DFT results

crystal & symmetry & case & theory & remark & result \\
\hline
MgAl2O4 spinel & Fd-3m & Al on Mg's site & r2SCAN with HSE06 band edges & further charges may be stable & transition level above valence band (+1/0) 7.09 eV; transition level below conduction band (+1/0) 0.09 eV \\
ordered CuGa$_{0.5}$Al$_{0.5}$Te$_2$ & I-4, No. 82 & Mg at the Al position & r2SCAN+rVV10 with HSE06 band edges & - & transition level above valence band (0/-1) 0.04 eV; transition level below conduction band (0/-1) 1.55 eV \\
ordered Mg$_{0.75}$Cd$_{0.25}$Te & P-43m, No. 215 & Mg vacancy & r2SCAN+rVV10 with HSE06 band edges & further charges may be stable & transition level above valence band (-1/-2) 1.35 eV; transition level below conduction band (-1/-2) 1.41 eV \\
P$_2$S$_7$ & P2$_1$/c, No. 14 & N at the S position, 4e Wyckoff site, (x, y, z) = (0.03, 0.65, 0.82) & HSE06 & - & transition level above valence band (+1/-1) 0.99 eV; transition level below conduction band (+1/-1) 1.98 eV \\